First-principles data

* SrMgO2 (Pnma, #62): PBE volume 14 Å³ per atom
* SrCaAsI (Pmm2), neutral Sr vacancy, 32-atom cell, from the pure elements: r2SCAN+D4 (remark: doubtful: it includes the strain energy of another functional's geometry) defect formation energy 3.4 eV
* OsPtO4 (Cmmm, #65), (010)-oriented surface, thickness t = 9.7 Å: PBE density of states within about 0.2 eV of the Fermi level 0.860 states/eV per atom
* SrZnPF (P4/nmm, #129), (100)-oriented surface, thickness t = 4.0 Å: PBE ionization potential 4.4 eV
* Ti2MoAl (Fm-3m), (110) surface, 4.4 Å film: PBEsol surface energy 2.3 J/m²
* LiTi2O4 (I4_1/amd, #141), neutral Ti monovacancy, supercell size: 28 atoms, reference: pure elements: SevenNet-l3i5 (machine-learned potential) defect formation energy 3.2 eV
* ordered MgS0.5Se0.5 (P-4m2, #115), Te on the Se site, sublattice concentration 1/8: HSE06@PBE computed widest gap near the Fermi level 3.354 eV, computed gap between filled and empty levels 3.354 eV
* InAl2P3 (P3m1, #156): r2SCAN volume 22 Å³ per atom
* ordered Cd0.25Zn0.75Te (P3m1, #156), neutral Zn monovacancy (site 2 of 3), supercell size: 32 atoms, reference: pure elements: PBEsol+D3(BJ) defect formation energy 1.8 eV
* Ti2N2O (Cc, #9), (010)-oriented surface, thickness t = 7.7 Å: r2SCAN electron affinity 4.5 eV
* In2GaAl3P3As3 (Cm, #8), (010)-oriented surface, thickness t = 12.1 Å: PET-OMAD-S (machine-learned potential) surface energy 0.8 J/m²
* PbSe, sheet: PBE0@PBE ionization potential 5.0 eV
* ordered Sc0.6In0.2Al0.2N (I4mm, #107), (110)-oriented surface, thickness t = 8.9 Å: PBEsol surface energy 1.1 J/m²
* Zr2NbCN2 (Imm2), (010) surface, 9.0 Å film: r2SCAN+rVV10 (remark: doubtful: it includes the strain energy of another functional's geometry) surface energy 1.8 J/m²
* ordered Ge0.25Si0.75O2 (C2/m, #12), neutral O monovacancy (site 1 of 3), 36-atom host supercell: PBEsol computed widest gap near the Fermi level 3.360 eV, computed gap between filled and empty levels 3.360 eV
* In2AlP2Sb (Imm2, #44), (100)-oriented surface, thickness t = 10.5 Å: HSE06@PBE ionization potential 5.2 eV